Simulation summary

formula  symmetry  case  method  remark  result
CoMn2Ti2S8  C2/m  at 300 K  r²SCAN  metallic, and in good metals electrons carry most of the heat; the lattice part leaves out scattering by electrons, so may be too high  lattice contribution to the thermal conductivity parallel to a 1.8 W m⁻¹ K⁻¹; lattice thermal conductivity along the b axis 3.9 W m⁻¹ K⁻¹; lattice thermal conductivity along [001] 2.2 W m⁻¹ K⁻¹
LiFePO4  Pnma  at 300 K  r2SCAN+U  -  lattice contribution to the thermal conductivity parallel to a 2.4 W m⁻¹ K⁻¹; lattice thermal conductivity along the b axis 4.1 W m⁻¹ K⁻¹; lattice thermal conductivity along [001] 3.2 W m⁻¹ K⁻¹
ZnNa6S4  P6_3mc  temperature: 300 K  r²SCAN  -  lattice contribution to the thermal conductivity parallel to a 1.5 W m⁻¹ K⁻¹; lattice thermal conductivity along the b axis 1.5 W m⁻¹ K⁻¹; lattice thermal conductivity along [001] 1.7 W m⁻¹ K⁻¹
Y2Se2S  Cmcm  temperature: 300 K  r²SCAN  -  lattice thermal conductivity 2.6 W m⁻¹ K⁻¹; isotope-pure lattice thermal conductivity (LTC) 2.6 W m⁻¹ K⁻¹; lattice thermal conductivity of a polycrystal with 100 nm grains 2.0 W m⁻¹ K⁻¹; lattice thermal diffusivity 1.6 mm²/s; constant-volume heat capacity 1.58 MJ/(m³ K); anharmonic phonon linewidth as a percentage of phonon frequency (weighted by heat capacity) 1.9
MgAg2GeSe4  I-4  temperature: 300 K  r2SCAN+rVV10  -  lattice thermal conductivity 0.42 W m⁻¹ K⁻¹; isotope-pure lattice thermal conductivity (LTC) 0.42 W m⁻¹ K⁻¹; lattice thermal conductivity of a polycrystal with 100 nm grains 0.39 W m⁻¹ K⁻¹; lattice thermal diffusivity 0.27 mm²/s; constant-volume heat capacity 1.54 MJ/(m³ K); anharmonic phonon linewidth as a percentage of phonon frequency (weighted by heat capacity) 7.7
mawbyite (PbFe2As2O10H2)  -  temperature: 300 K  r2SCAN+U  -  lattice contribution to the thermal conductivity parallel to a 2.1 W m⁻¹ K⁻¹; lattice thermal conductivity along the b axis 2.3 W m⁻¹ K⁻¹; lattice thermal conductivity along [001] 1.8 W m⁻¹ K⁻¹
MnZn2O4  P4_322  temperature: 600 K  r2SCAN+U  -  lattice thermal conductivity 5.6 W m⁻¹ K⁻¹; isotope-pure lattice thermal conductivity (LTC) 5.7 W m⁻¹ K⁻¹; lattice thermal conductivity of a polycrystal with 100 nm grains 3.4 W m⁻¹ K⁻¹; lattice thermal diffusivity 1.5 mm²/s; constant-volume heat capacity 3.72 MJ/(m³ K); anharmonic phonon linewidth as a percentage of phonon frequency (weighted by heat capacity) 4.0
SnZrSr2O6  P2_1/c  temperature: 600 K  r²SCAN  -  lattice thermal conductivity 2.5 W m⁻¹ K⁻¹; isotope-pure lattice thermal conductivity (LTC) 2.5 W m⁻¹ K⁻¹; lattice thermal conductivity of a polycrystal with 100 nm grains 2.1 W m⁻¹ K⁻¹; lattice thermal diffusivity 0.86 mm²/s; constant-volume heat capacity 2.87 MJ/(m³ K); anharmonic phonon linewidth as a percentage of phonon frequency (weighted by heat capacity) 5.7